Calculated properties

| formula | space group | theory | result |
|---|---|---|---|
| Al2InY8 | Immm, no. 71 | r2SCAN meta-GGA | states at the Fermi level per eV per atom of its element (Y 4d) 0.81; states at the Fermi level per eV per atom of its element (In 5s) 0.014; states at the Fermi level per eV per atom of its element (In 5p) 0.31; states at the Fermi level per eV per atom of its element (Al 3p) 0.27 |
| Mo4Ta3V | P4/mmm, no. 123 | r2SCAN meta-GGA | states at the Fermi level per eV per atom of its element (Ta 5d) 0.37; states at the Fermi level per eV per atom of its element (V 3d) 0.72; states at the Fermi level per eV per atom of its element (Mo 4d) 0.60 |
| LaRu2Si2N | I4/mmm | r2SCAN meta-GGA | states at the Fermi level per eV per atom of its element (La 5d) 0.25; states at the Fermi level per eV per atom of its element (La 4f) 0.035; states at the Fermi level per eV per atom of its element (Ru 4d) 0.41; states at the Fermi level per eV per atom of its element (Si 3p) 0.049; states at the Fermi level per eV per atom of its element (N 2p) 0.027 |
| Pt6Sc5Ti | Immm, no. 71 | r2SCAN meta-GGA | states at the Fermi level per eV per atom of its element (Sc 3d) 0.67; states at the Fermi level per eV per atom of its element (Ti 3d) 1.15; states at the Fermi level per eV per atom of its element (Pt 5d) 0.27 |
| BiPd2Zr2 | P4/mbm, no. 127 | r2SCAN meta-GGA | states at the Fermi level per eV per atom of its element (Zr 4d) 0.76; states at the Fermi level per eV per atom of its element (Pd 4d) 0.099; states at the Fermi level per eV per atom of its element (Bi 6s) 0.052; states at the Fermi level per eV per atom of its element (Bi 6p) 0.16 |
| In4NiRhSc2 | Amm2, no. 38 | r2SCAN meta-GGA | states at the Fermi level per eV per atom of its element (Sc 3d) 0.87; states at the Fermi level per eV per atom of its element (Ni 3d) 0.40; states at the Fermi level per eV per atom of its element (Rh 4d) 0.35; states at the Fermi level per eV per atom of its element (In 5s) 0.038; states at the Fermi level per eV per atom of its element (In 5p) 0.35 |
| CoSiTb | Pnma, no. 62 | r2SCAN meta-GGA | states at the Fermi level per eV per atom of its element (Tb 5d) 0.50; states at the Fermi level per eV per atom of its element (Co 3d) 0.76; states at the Fermi level per eV per atom of its element (Si 3p) 0.33 |
| BiGa2Mg4 | I-4m2, no. 119 | r2SCAN meta-GGA | states at the Fermi level per eV per atom of its element (Ga 4s) 0.049; states at the Fermi level per eV per atom of its element (Ga 4p) 0.33; states at the Fermi level per eV per atom of its element (Bi 6s) 0.026; states at the Fermi level per eV per atom of its element (Bi 6p) 0.13 |
| As2Au2Ba | P21/m, no. 11 | r2SCAN meta-GGA | states at the Fermi level per eV per atom of its element (Ba 5d) 0.21; states at the Fermi level per eV per atom of its element (Au 5d) 0.19; states at the Fermi level per eV per atom of its element (As 4s) 0.029; states at the Fermi level per eV per atom of its element (As 4p) 0.62 |
| Be13Pr | Fm-3c, no. 226 | r2SCAN meta-GGA | states at the Fermi level per eV per atom of its element (Pr 5d) 0.62 |
| Ag2MnO6P | C2/m, no. 12 | r2SCAN+U | states at the Fermi level per eV per atom of its element (Ag 4d) 0.39; states at the Fermi level per eV per atom of its element (Mn 3d) 0.091; states at the Fermi level per eV per atom of its element (P 3p) 0.008; states at the Fermi level per eV per atom of its element (O 2p) 0.16 |
| Ir9TiV2 | P4/mmm, no. 123 | r2SCAN meta-GGA | states at the Fermi level per eV per atom of its element (Ti 3d) 0.20; states at the Fermi level per eV per atom of its element (V 3d) 0.39; states at the Fermi level per eV per atom of its element (Ir 5d) 0.42 |
| P7Pd12Sr2 | P-3, no. 147 | r2SCAN meta-GGA | states at the Fermi level per eV per atom of its element (Sr 4d) 0.40; states at the Fermi level per eV per atom of its element (Pd 4d) 0.44; states at the Fermi level per eV per atom of its element (P 3p) 0.59 |
| MoPd2Pt | I4/mmm, no. 139 | r2SCAN meta-GGA | states at the Fermi level per eV per atom of its element (Mo 4d) 1.41; states at the Fermi level per eV per atom of its element (Pd 4d) 0.20; states at the Fermi level per eV per atom of its element (Pt 5d) 0.31 |
| Sc2TaGe2 | P4/mbm | r2SCAN meta-GGA | states at the Fermi level per eV per atom of its element (Sc 3d) 0.37; states at the Fermi level per eV per atom of its element (Ta 5d) 0.68; states at the Fermi level per eV per atom of its element (Ge 4s) 0.003; states at the Fermi level per eV per atom of its element (Ge 4p) 0.10 |
| Ag4CuGa7 | P-3m1, no. 164 | r2SCAN meta-GGA | states at the Fermi level per eV per atom of its element (Cu 3d) 0.12; states at the Fermi level per eV per atom of its element (Ag 4d) 0.053; states at the Fermi level per eV per atom of its element (Ga 4s) 0.086; states at the Fermi level per eV per atom of its element (Ga 4p) 0.27 |
| CaY3Rh4 | P4/mmm | r2SCAN meta-GGA | states at the Fermi level per eV per atom of its element (Ca 3d) 0.16; states at the Fermi level per eV per atom of its element (Y 4d) 0.33; states at the Fermi level per eV per atom of its element (Rh 4d) 0.30 |
| FeRh5Cu2 | I4/mmm | r2SCAN meta-GGA | states at the Fermi level per eV per atom of its element (Fe 3d) 0.47; states at the Fermi level per eV per atom of its element (Rh 4d) 1.07; states at the Fermi level per eV per atom of its element (Cu 3d) 0.34 |
| MnRuTaTi | F-43m, no. 216 | r2SCAN meta-GGA | states at the Fermi level per eV per atom of its element (Ti 3d) 0.23; states at the Fermi level per eV per atom of its element (Ta 5d) 0.15; states at the Fermi level per eV per atom of its element (Mn 3d) 0.25; states at the Fermi level per eV per atom of its element (Ru 4d) 0.089 |
| AuGeTe3 | C2/m | r2SCAN+rVV10 | states at the Fermi level per eV per atom of its element (Au 5d) 0.16; states at the Fermi level per eV per atom of its element (Ge 4s) 0.073; states at the Fermi level per eV per atom of its element (Ge 4p) 0.076; states at the Fermi level per eV per atom of its element (Te 5s) 0.018; states at the Fermi level per eV per atom of its element (Te 5p) 0.33 |
| AsP | P-3m1, no. 164 | r2SCAN+rVV10 | states at the Fermi level per eV per atom of its element (As 4s) 0.009; states at the Fermi level per eV per atom of its element (As 4p) 0.043; states at the Fermi level per eV per atom of its element (P 3p) 0.050 |
| P4Rh6Zn | P-6m2, no. 187 | r2SCAN meta-GGA | states at the Fermi level per eV per atom of its element (Rh 4d) 0.46; states at the Fermi level per eV per atom of its element (Zn 3d) 0.006; states at the Fermi level per eV per atom of its element (P 3p) 0.21 |
| Y5Zn4Zr | P4/mmm, no. 123 | r2SCAN meta-GGA | states at the Fermi level per eV per atom of its element (Y 4d) 1.20; states at the Fermi level per eV per atom of its element (Zr 4d) 0.78; states at the Fermi level per eV per atom of its element (Zn 3d) 0.022 |
| Bi3Ga3Y10 | P-62m, no. 189 | r2SCAN meta-GGA | states at the Fermi level per eV per atom of its element (Y 4d) 0.64; states at the Fermi level per eV per atom of its element (Ga 4s) 0.005; states at the Fermi level per eV per atom of its element (Ga 4p) 0.15; states at the Fermi level per eV per atom of its element (Bi 6s) 0.006; states at the Fermi level per eV per atom of its element (Bi 6p) 0.054 |
| AlMg3Sr2Zn4 | P-4m2, no. 115 | r2SCAN meta-GGA | states at the Fermi level per eV per atom of its element (Sr 4d) 1.05; states at the Fermi level per eV per atom of its element (Zn 3d) 0.006; states at the Fermi level per eV per atom of its element (Al 3p) 0.56 |
| AlCaIn5 | P4/mmm, no. 123 | r2SCAN meta-GGA | states at the Fermi level per eV per atom of its element (Ca 3d) 0.26; states at the Fermi level per eV per atom of its element (In 5s) 0.10; states at the Fermi level per eV per atom of its element (In 5p) 0.29; states at the Fermi level per eV per atom of its element (Al 3p) 0.15 |
| Al8Fe4Ti | I4/mmm, no. 139 | r2SCAN meta-GGA | states at the Fermi level per eV per atom of its element (Ti 3d) 1.04; states at the Fermi level per eV per atom of its element (Fe 3d) 0.63; states at the Fermi level per eV per atom of its element (Al 3p) 0.14 |
| B2Hf2Nb | P4/mbm, no. 127 | r2SCAN meta-GGA | states at the Fermi level per eV per atom of its element (Hf 5d) 0.69; states at the Fermi level per eV per atom of its element (Nb 4d) 1.60; states at the Fermi level per eV per atom of its element (B 2p) 0.22 |
| B2Ir2La | Fddd, no. 70 | r2SCAN meta-GGA | states at the Fermi level per eV per atom of its element (La 5d) 0.79; states at the Fermi level per eV per atom of its element (La 4f) 0.084; states at the Fermi level per eV per atom of its element (Ir 5d) 0.30; states at the Fermi level per eV per atom of its element (B 2p) 0.18 |
| AlHf2Ti | P4/mmm, no. 123 | r2SCAN meta-GGA | states at the Fermi level per eV per atom of its element (Hf 5d) 0.81; states at the Fermi level per eV per atom of its element (Ti 3d) 1.06; states at the Fermi level per eV per atom of its element (Al 3p) 0.20 |
| Cl8Cs3Cu2Mn | P21/m, no. 11 | r2SCAN+U+rVV10 | states at the Fermi level per eV per atom of its element (Cu 3d) 1.31; states at the Fermi level per eV per atom of its element (Mn 3d) 0.13; states at the Fermi level per eV per atom of its element (Cl 3p) 0.18 |
| Ag2La6N | P21/c, no. 14 | r2SCAN meta-GGA | states at the Fermi level per eV per atom of its element (La 5d) 1.01; states at the Fermi level per eV per atom of its element (La 4f) 0.093; states at the Fermi level per eV per atom of its element (Ag 4d) 0.057; states at the Fermi level per eV per atom of its element (N 2p) 0.095 |